First-principles data

tetragonal potassium superoxide was studied in HSE06, where its spin contribution to the O magnetic moment equals 0.31 Bohr magnetons.
Within revTPSS, tetragonal cesium superoxide [I4/mmm] is found to have a spin contribution to the O magnetic moment of 0.30 Bohr magnetons.